Computed values

AgLiO4Sr2 [P4/mmm], neutral Va_Ag defect, 32-atom cell; HSE; calculated energy gap between occupied and unoccupied states: 1.105 eV; total spin moment per cell: 3 Bohr magnetons; maximum local spin moment: 0.665 Bohr magnetons
La6Au3CdCu11Sn9 [C222]; r²SCAN; lattice constant a: 6.328 angstrom; b: 19.15 angstrom; unit cell dimension c: 10.54 angstrom
BiInO2Sc [I4mm]; DFT-LDA; volume: 17.4 Å³/atom
Zr3AuC [Cmcm]; r²SCAN+SOC (remark: doubtful: it includes the strain energy of another functional's geometry); enthalpy of formation: -0.81 eV/atom
Ga2PtZr2 [P4/mbm], (100) face, 6.5 Å film; r²SCAN; calculated energy band gap: 0.00 eV
SbSe3Te4Y8 [R-3m], neutral Va_Y defect (next to 3 Se and 3 Te), 32-atom cell; GGA-PBEsol; density of states within about 0.4 eV of the Fermi energy: 0.437 states/eV per atom
CuY3Zn2 [P4/mmm], (110) face, 9.8 Å film; PET-OMAD-S (machine-learned potential); surface energy σ: 0.99 J/m²
Cr3Ni5 [Cmmm], Co_Ni defect (site 1 of 3), 1 in 20; r²SCAN (remark: doubtful: the cell isn't fully relaxed); density of states within about 0.4 eV of the Fermi energy: 1.031 states/eV per atom; spin polarisation in the vicinity of the Fermi level: 17.87 %; total spin moment per cell: 19.38 Bohr magnetons; maximum local spin moment: 2.671 Bohr magnetons
AlNV2 [P63/mmc], (11-20) face, 5.7 Å film; HSEsol; calculated energy band gap: 0.00 eV
HfPd4Au4 [I4/mmm]; BEEF-vdW; density of states within about 0.2 eV of the Fermi energy: 0.224 states/eV per atom
SrCu2SnSb2 [P-3m1], neutral Sn-on-Sr antisite, 24-atom cell, from the pure elements; PET-OMAD-S (machine-learned potential); E_f: 2.64 eV
Co2Ge3O8 [C2/m], (100) face, 9.5 Å film; GGA-PBEsol; surface energy σ: 0.54 J/m²
YSc2ZrSb2 [I4mm], neutral Zr vacancy, 30-atom cell, from the pure elements; PET-OMat-S (machine-learned potential); E_f: 1.37 eV
beryllium nitride, film, in (10-10) orientation,, about 7 Å thick, with Zn for the outermost Be; DFT-LDA; electron affinity χ: 2.97 eV
Al2AsGa2Sb3 [Pm], Ge_Ga defect (site 4 of 4), 1 in 8; HSE; calculated largest spacing between adjacent energy levels near the Fermi level: 0.545 eV; calculated energy gap between occupied and unoccupied states: 0.000 eV
CuMg3Y2 [R-3m], neutral Va_Cu defect, 24-atom cell, from the pure elements; r²SCAN; E_f: 1.15 eV
Pd3Sc2Y [P4/mmm], (110) face, 9.4 Å film; r²SCAN+D3(BJ); calculated energy band gap: 0.00 eV
BaGaHSn [P3m1], (11-20) face, 4.5 Å film; HISS+SOC; ionization potential (IP): 3.97 eV
CdInGaGeN4 [I-4]; r²SCAN; density: 6.666 g/cc; average nearest-neighbor distance: 1.966 angstrom; lattice constant a: 4.856 angstrom; unit cell dimension c: 8.994 angstrom; mean interatomic distance between indium and its 4 nearest neighbouring atoms: 2.167 angstrom; mean interatomic distance between gallium and its 4 nearest neighbouring atoms: 1.960 angstrom
BeSe2Zn [Pmn21], (010) face, 7.6 Å film; r²SCAN+rVV10; electron affinity χ: 2.86 eV
Sc2Br2Cl [C2/m], neutral Li interstitial, 30-atom cell, from the pure elements; PET-OMat-S+D3(BJ) (machine-learned potential); E_f: -0.84 eV
Cl3FrTl [Fm-3m], (110) face, 11.7 Å film; GGA-PBEsol; surface energy σ: 0.13 J/m²
Mg3Y [Pm-3m], neutral Y vacancy, 32-atom cell; r²SCAN; average outward displacement of the defect's nearest neighbors: -0.076 angstrom; max. displacement of host atoms: 0.076 angstrom
GeSi2Sn2 [C2/m], Ga_Ge defect, 1 in 6; optB86b-vdW (remark: doubtful: it includes the strain energy of another functional's geometry); energy of substitution: 0.02 eV